DFT results

| Formula | Case | Theory | Remark | Result |
|---|---|---|---|---|
| amorphous Ga-Zn-O with Ga:Zn = 5:1 | Ga atom (bonded to 4 O and 1 H; to 4 O without the defect; 1.57 Å from the defect) at an O vacancy holding one H (charge +1; as H on metal; the missing O was bonded to 3 Ga; nearest metals Ga at 1.6 Å, Ga at 1.9 Å, Ga at 2.3 Å, Ga at 3.2 Å and Ga at 3.6 Å) | LAK on r2SCAN geometries | such values missed their lab check; a learned potential made the glass; includes a lasting rearrangement of the glass | gallium-71 quadrupolar coupling C_Q -26.1 MHz |
| low-density a-InGaZnO4 model with ρ = 4.75 g·cm⁻³ | Ga atom (bonded to 4 O; 3.76 Å from the defect) at two interstitial H from a split H2 (charge 0; as one H on metal and a hydroxyl; the metals nearest to either H are Zn at 1.9 Å, In at 1.9 Å, Ga at 2.4 Å, In at 2.5 Å and Zn at 3.2 Å) | LAK on r2SCAN geometries | such values missed their lab check; a learned potential made the glass; the sign means little, as η is near 1 | gallium-71 quadrupolar coupling C_Q -15.7 MHz |
| a-In–Ga–Zn–O with cation ratio In:Ga:Zn = 3:2:1 | Ga atom (bonded to 4 O; 3.38 Å from the defect) at interstitial H (charge +1; as a hydroxyl; nearest metals Ga at 2.5 Å, In at 2.7 Å, Zn at 2.8 Å, Ga at 3.1 Å and In at 3.1 Å) | LAK on r2SCAN geometries | such values missed their lab check; a learned potential made the glass; includes a lasting rearrangement of the glass | gallium-71 quadrupolar coupling C_Q -20.8 MHz |
| amorphous In-Ga-O with In:Ga = 1:5 | Ga atom (with a share of the trapped electrons; neighbours O at 1.86, 1.91 and 1.96 Å; nearest metal Ga at 2.42 Å; 1.7 Å from the defect) at an O vacancy (charge 0; the missing O was bonded to 3 Ga; nearest metals Ga at 1.7 Å, Ga at 2.2 Å, Ga at 2.2 Å, Ga at 3.4 Å and Ga at 3.5 Å) | HSE06 on r2SCAN geometries | such values missed their lab check; a learned potential made the glass; includes a lasting rearrangement of the glass; the sign means little, as η is near 1 | gallium-71 quadrupolar coupling C_Q -18.9 MHz; quadrupolar asymmetry parameter η_Q 0.96 |
| amorphous Ga-Zn-O with Ga:Zn = 2:1 | Ga atom (bonded to 4 O; 1.95 Å from the defect) at an O vacancy (charge +2; the missing O was bonded to 2 Ga and 1 Zn; nearest metals Ga at 2.0 Å, Ga at 2.4 Å, Zn at 2.9 Å, Ga at 3.0 Å and Zn at 3.7 Å) | HSE06 on r2SCAN geometries | such values missed their lab check; a learned potential made the glass; includes a lasting rearrangement of the glass | gallium-71 quadrupolar coupling C_Q -22.8 MHz |
| amorphous Ga-Zn-O with Ga:Zn = 1:2 | Ga atom (bonded to 4 O; 3.57 Å from the defect) at an O vacancy with one H 4.0 Å away (charge -1; as H on metal; the missing O was bonded to 1 Ga and 2 Zn; the metals nearest to the vacant site are Zn at 1.4 Å, Zn at 1.7 Å, Ga at 2.1 Å, Ga at 3.1 Å and Zn at 3.2 Å) | DFT (r2SCAN) | such values missed their lab check; a learned potential made the glass; metals trap two of the electrons, and in HSE06 such forms are almost never as stable as charge +1 | gallium-71 quadrupolar coupling C_Q 10.7 MHz; quadrupolar asymmetry parameter η_Q 0.78 |
| a-In–Ga–Zn–O with cation ratio In:Ga:Zn = 2:3:1 | Ga atom (neighbours O at 1.91, 1.92 and 2.04 Å; H at 1.53 Å; nearest metal Ga at 3.15 Å; 1.53 Å from the defect) at an O vacancy with one H 2.5 Å away (charge -1; as H on metal; the missing O was bonded to 2 Ga and 1 Zn; the metals nearest to the vacant site are Ga at 1.4 Å, Zn at 1.6 Å, Ga at 2.9 Å, Ga at 3.4 Å and Zn at 3.4 Å) | HSE06 on r2SCAN geometries | such values missed their lab check; a learned potential made the glass; metals trap two of the electrons, and in HSE06 such forms are almost never as stable as charge +1; the sign means little, as η is near 1 | gallium-71 quadrupolar coupling C_Q -33.6 MHz; quadrupolar asymmetry parameter η_Q 0.94 |
| a-In–Ga–Zn–O with cation ratio In:Ga:Zn = 2:1:1 | Ga atom (bonded to 4 O; 3.75 Å from the defect) (the higher in coupling of 2 such) at an O vacancy holding one H (charge -1; as H on metal; the missing O was bonded to 2 In and 1 Ga; nearest metals In at 2.0 Å, In at 2.1 Å, Ga at 2.1 Å, Zn at 2.7 Å and Zn at 3.2 Å) | DFT (r2SCAN) | such values missed their lab check; a learned potential made the glass; it may ionize in a larger cell; metals trap two of the electrons, and in HSE06 such forms are almost never as stable as charge +1 | gallium-71 quadrupolar coupling C_Q 22.3 MHz; quadrupolar asymmetry parameter η_Q 0.83 |
| amorphous In-Ga oxide (In:Ga = 1:2) | Ga atom (bonded to 4 O; 3.10 Å from the defect) at an O vacancy (charge +2; the missing O was bonded to 3 Ga; nearest metals Ga at 1.9 Å, Ga at 2.1 Å, Ga at 2.4 Å, Ga at 3.1 Å and In at 3.3 Å) | LAK on r2SCAN geometries | such values missed their lab check; a learned potential made the glass | gallium-71 quadrupolar coupling C_Q 11.3 MHz |
| amorphous In-Ga-Zn oxide (In:Ga:Zn = 1:4:1) | Ga atom (bonded to 5 O; to 4 O without the defect; 3.76 Å from the defect) at an O vacancy holding two H (charge 0; as two H on metals; the missing O was bonded to 2 Ga and 1 Zn; nearest metals Ga at 1.8 Å, Ga at 2.4 Å, Zn at 2.6 Å, Ga at 3.0 Å and Ga at 3.6 Å) | HSE06 on r2SCAN geometries | such values missed their lab check; a learned potential made the glass; includes a lasting rearrangement of the glass | gallium-71 quadrupolar coupling C_Q -8.5 MHz |
| a-In–Ga–Zn–O with cation ratio In:Ga:Zn = 5:1:3 | Ga atom (bonded to 4 O at 1.79 to 1.87 Å), no defects, quench #5 | DFT (r2SCAN) | such values missed their lab check; a learned potential made the glass | gallium-71 quadrupolar coupling C_Q 7.9 MHz; quadrupolar asymmetry parameter η_Q 0.73 |
| a-In–Ga–Zn–O with cation ratio In:Ga:Zn = 2:1:2 | Ga atom (bonded to 5 O; to 4 O without the defect; 3.36 Å from the defect) at an O vacancy holding two H (charge 0; as two H on metals; the missing O was bonded to 2 In and 1 Zn; nearest metals Zn at 2.0 Å, In at 2.1 Å, Zn at 2.9 Å, In at 3.1 Å and Zn at 3.4 Å) | HSE06 on r2SCAN geometries | such values missed their lab check; a learned potential made the glass; includes a lasting rearrangement of the glass | gallium-71 quadrupolar coupling C_Q -13.2 MHz |
| a-In–Ga–Zn–O with cation ratio In:Ga:Zn = 3:1:1 | Ga atom (bonded to 5 O; to 6 O without the defect; 2.21 Å from the defect) at an O vacancy holding one H (charge +1; as H on metal; the missing O was bonded to 1 In and 2 Ga; nearest metals Ga at 1.9 Å, Ga at 2.2 Å, In at 2.8 Å, In at 3.4 Å and In at 3.5 Å) | DFT (r2SCAN) | such values missed their lab check; a learned potential made the glass | gallium-71 quadrupolar coupling C_Q 20.9 MHz; quadrupolar asymmetry parameter η_Q 0.76 |
| amorphous Ga-Zn-O with Ga:Zn = 1:5 | Ga atom (bonded to 4 O; 2.02 Å from the defect) at an O vacancy (charge +2; the missing O was bonded to 1 Ga and 3 Zn; nearest metals Ga at 2.0 Å, Zn at 2.1 Å, Zn at 2.6 Å, Zn at 2.7 Å and Ga at 3.2 Å) | DFT (r2SCAN) | such values missed their lab check; a learned potential made the glass | gallium-71 quadrupolar coupling C_Q 28.3 MHz; quadrupolar asymmetry parameter η_Q 0.17 |
| a-In–Ga–Zn–O with cation ratio In:Ga:Zn = 1:2:1 | Ga atom (bonded to 5 O; 3.93 Å from the defect) at an O vacancy holding one H (charge -1; as H on metal; the missing O was bonded to 2 In and 1 Ga; nearest metals Zn at 1.6 Å, Ga at 1.7 Å, In at 2.3 Å, In at 2.5 Å and In at 3.7 Å) | DFT (r2SCAN) | such values missed their lab check; a learned potential made the glass; metals trap two of the electrons, and in HSE06 such forms are almost never as stable as charge +1; the sign means little, as η is near 1 | gallium-71 quadrupolar coupling C_Q 17.8 MHz; quadrupolar asymmetry parameter η_Q 0.92 |
| amorphous In-Ga oxide (In:Ga = 2:1) | Ga atom (bonded to 4 O; 3.66 Å from the defect) at an O vacancy (charge 0; the missing O was bonded to 1 In and 2 Ga; nearest metals Ga at 1.7 Å, Ga at 2.0 Å, In at 2.4 Å, In at 2.9 Å and Ga at 3.7 Å) | DFT (r2SCAN) | such values missed their lab check; a learned potential made the glass; it may ionize in a larger cell | gallium-71 quadrupolar coupling C_Q -15.3 MHz; quadrupolar asymmetry parameter η_Q 0.84 |
| amorphous Ga-Zn-O with Ga:Zn = 1:1 | Ga atom (bonded to 4 O at 1.83 to 1.88 Å) (the lower in coupling of 2 such), no defects, quench #8 | DFT (r2SCAN) | such values missed their lab check; a learned potential made the glass | gallium-71 quadrupolar coupling C_Q -8.0 MHz; quadrupolar asymmetry parameter η_Q 0.80 |
| amorphous form of Ga2O3 | Ga atom (bonded to 6 O; 3.05 Å from the defect) at an O vacancy holding one H (charge +1; as H on metal; the missing O was bonded to 3 Ga; nearest metals Ga at 1.9 Å, Ga at 2.1 Å, Ga at 2.1 Å, Ga at 3.0 Å and Ga at 3.2 Å) | DFT (r2SCAN) | such values missed their lab check; a learned potential made the glass | gallium-71 quadrupolar coupling C_Q 13.4 MHz; quadrupolar asymmetry parameter η_Q 0.27 |